Compound; Space group; Method; Remark; Energy of mixing from PtB and AuB in the I4/mmm structure [meV/atom]
Pt3AuB4; C222; DFT (PBEsol); doubtful: the cell and its end members may not have kept one structure; 38.76